Computed values

Calculations on Au₃Te₆Br₂Cl (space group No. 1) with HSE06+D3(BJ) (remark: doubtful: it includes the strain energy of another functional's geometry) yield a formation energy referenced to the Cm phases of AuTe₂Cl and AuTe₂Br of 1.725 meV/atom.